DFT results

According to LAK ΔSCF on r2SCAN geometries, the O atom (of those within 4 Å) whose 1s level changes most at interstitial H (charge -1) in amorphous InGaZnO4 (a-InGaZnO4) (remark: not checked against measurements; a learned potential made the glass; without the cell's charged background, about 0.2 eV higher per unit of positive charge; some sites aren't minima in HSE06; some sites include a lasting rearrangement of the glass; most sites probably have a lower form) has an O 1s BE shift vs. the defect-free film's O mean (average of 66 sites) of -0.32 eV, an O 1s core-level binding energy shift relative to the O average in the defect-free film (minimum over 66 sites) of -1.22 eV, an E_b(O 1s, highest of 66 sites) − E_b(O 1s, defect-free film mean) of 0.84 eV and a ΔBE(O 1s) vs. the defect-free film's O mean, avg. of the 4 sites bonded to 2 Ga + 1 Zn of -0.33 eV.
According to HSE06 ΔSCF, an O atom (bonded to 1 Si at 1.64 Å and 2 In at 2.13 to 2.34 Å; 2.8 Å from the defect's centre; 0.1 Å into the amorphous SiO2 from the interface) at an O vacancy with added NH (charge 0; 1.6 Å into the amorphous InGaZnO4 from the interface) in a stack of non-crystalline SiO2 layer over a non-crystalline InGaZnO4 underlayer (remark: atoms' shifts narrowly missed their lab check; one small model of the interface) has a change in the same atom's O 1s binding energy on introducing the defect of -0.26 eV.
According to HSE06 ΔSCF, an O atom (bonded to 3 Zr at 2.02 to 2.65 Å; 5.3 Å from the defect's centre; 5.2 Å into the amorphous ZrO2 from the other interface) at an O vacancy (charge +2; 1.8 Å into the amorphous ZrO2 from the interface) in a stack of non-crystalline ZrO2 layer over a non-crystalline Al2O3 underlayer (remark: atoms' shifts narrowly missed their lab check; one small model of the interface; includes a wider rearrangement of the stack) has a change in the same atom's O 1s binding energy on introducing the defect of 0.54 eV.
At the r2SCAN ΔSCF on HSE06 geometries level, an O atom (bonded to 3 Hf at 2.03 to 2.12 Å; 2.8 Å from the defect's centre; 5.8 Å into the amorphous HfO2 from the other interface) at interstitial H (charge -1; 4.2 Å into the amorphous HfO2 from the interface) in a stack of non-crystalline HfO2 layer over a non-crystalline Al2O3 underlayer (remark: atoms' shifts narrowly missed their lab check; one small model of the interface; includes a wider rearrangement of the stack) shows an O 1s BE shift (reference: mean peak position inside the amorphous HfO2, defect absent) of -0.28 eV.
At the HSE06 ΔSCF on r2SCAN geometries level, an O atom (neighbours Zn at 1.93 Å (which has 3 O), Zn at 2.01 Å (4 O), In at 2.18 Å (6 O), In at 2.20 Å (5 O); 2.59 Å from the defect) at an O vacancy (charge +2; the missing O was bonded to 3 In and 1 Zn; nearest metals In at 2.2 Å, Zn at 2.2 Å, In at 2.5 Å, In at 2.5 Å and Zn at 3.2 Å) in amorphous indium zinc oxide with an atomic In:Zn ratio of 1:2 (remark: not checked against measurements; a learned potential made the glass; includes a lasting rearrangement of the glass; without the cell's charged background, about 0.2 eV higher per unit of positive charge) shows an E_B(O 1s) − ⟨E_B(O 1s, defect-free film)⟩ of 0.34 eV.
At the HSE06 ΔSCF on r2SCAN geometries level, an O atom (neighbours In at 2.08 Å (which has 4 O), In at 2.10 Å (6 O), In at 2.15 Å (5 O); 2.6 Å from the defect) at an O vacancy holding two H (charge 0; as two H on metals; the missing O was bonded to 2 In and 2 Ga; nearest metals Ga at 2.2 Å, In at 2.3 Å, In at 2.4 Å, Ga at 2.5 Å and In at 3.4 Å) in In-Ga-Zn oxide (amorphous, 2:3:1 metal atomic ratio) (remark: not checked against measurements; a learned potential made the glass) shows an E_B(O 1s) − ⟨E_B(O 1s, defect-free film)⟩ of -1.16 eV.
According to r2SCAN ΔSCF, an O atom (neighbours Zn at 1.93 Å (which has 4 O), In at 2.10 Å (5 O), In at 2.18 Å (6 O), In at 2.22 Å (6 O)) in In-Ga-Zn oxide (amorphous, 3:1:1 metal atomic ratio) (defect-free, melt-quenched sample 5) (remark: not checked against measurements; a learned potential made the glass) has an E_B(O 1s) − ⟨E_B(O 1s, defect-free film)⟩ of 0.24 eV.
At the HSE06 ΔSCF level, an O atom (bonded to 1 Fe at 2.07 Å and 3 In at 2.16 to 2.20 Å; bonded to the added Fe; 5.1 Å into the bixbyite In2O3 from the interface) at Fe on In's site with added H (charge +1; spin moment 5 μB; 3.8 Å into the bixbyite In2O3 from the interface) in a stack of a-Al2O3 on bixbyite-type In2O3(001) (remark: atoms' shifts narrowly missed their lab check; one small model of the interface; the mean of any spin-split line) shows a change in the same atom's O 1s binding energy on introducing the defect of 0.50 eV.
At the LAK ΔSCF on r2SCAN geometries level, an O atom (neighbours In at 2.03 Å (which has 6 O), In at 2.08 Å (5 O), In at 2.08 Å (6 O)) in amorphous In-Ga-Zn oxide (In:Ga:Zn = 2:1:3) (defect-free, quenched sample 4) (remark: not checked against measurements; a learned potential made the glass) shows an E_B(O 1s) − ⟨E_B(O 1s, defect-free film)⟩ of -0.47 eV.
At the HSE06 ΔSCF on r2SCAN geometries level, the O atom (of those within 4 Å) whose 1s level changes most at an O vacancy (charge 0) in amorphous gallium zinc oxide with an atomic Ga:Zn ratio of 2:1 (remark: not checked against measurements; a learned potential made the glass; some sites include a lasting rearrangement of the glass) shows an O 1s BE shift vs. the defect-free film's O mean (average of 32 sites) of -0.16 eV, an O 1s core-level binding energy shift relative to the O average in the defect-free film (minimum over 32 sites) of -1.42 eV, an E_b(O 1s, highest of 32 sites) − E_b(O 1s, defect-free film mean) of 0.90 eV, a 1-standard-deviation spread of the O 1s XPS chemical shift over 32 sites of 0.55 eV, a ΔBE(O 1s) vs. the defect-free film's O mean, avg. of the 11 sites bonded to 2 Ga + 1 Zn of -0.30 eV and a mean shift in O 1s core-electron binding energy (ΔCEBE) across the 13 sites whose first coordination shell is 3 Ga, measured from the O average in the defect-free film of 0.05 eV.
At the r2SCAN ΔSCF level, an O atom (neighbours Zn at 1.95 Å (which has 4 O), Ga at 1.96 Å (3 O), Zn at 1.98 Å (4 O), In at 2.21 Å (5 O); 3.21 Å from the defect) at an O vacancy (charge 0; the missing O was bonded to 1 Ga and 2 Zn; nearest metals Zn at 1.3 Å, Ga at 1.6 Å, Ga at 2.8 Å, Zn at 2.9 Å and Zn at 3.4 Å) in In-Ga-Zn oxide (amorphous, 1:3:6 metal atomic ratio) (remark: not checked against measurements; a learned potential made the glass) shows an E_B(O 1s) − ⟨E_B(O 1s, defect-free film)⟩ of 0.04 eV.
According to LAK ΔSCF on r2SCAN geometries, an O atom (neighbours Ga at 1.89 Å (which has 4 O), In at 2.22 Å (6 O), Zn at 2.25 Å (5 O), In at 2.46 Å (6 O), In at 2.54 Å (4 O); 3.01 Å from the defect) at an O vacancy (charge 0; the missing O was bonded to 1 In, 1 Ga and 1 Zn; nearest metals In at 1.8 Å, Ga at 2.5 Å, Zn at 2.6 Å, Zn at 2.7 Å and In at 3.3 Å) in In-Ga-Zn oxide (amorphous, 3:2:1 metal atomic ratio) (remark: not checked against measurements; a learned potential made the glass; it may ionize in a larger cell) has an E_B(O 1s) − ⟨E_B(O 1s, defect-free film)⟩ of -0.40 eV.